When wolframite-type WMgO₄ is calculated with HSE, the ε_inf is 3.89, the frequency of the lowest Γ-point optical mode is 97 1/cm and the highest phonon frequency at Γ with the non-analytical term correction is 945 1/cm.
When fergusonite NbLuO₄ (No. 15) is calculated with HSE, the ε_inf is 4.30, the frequency of the lowest Γ-point optical mode is 111 1/cm and the highest phonon frequency at Γ with the non-analytical term correction is 862 1/cm.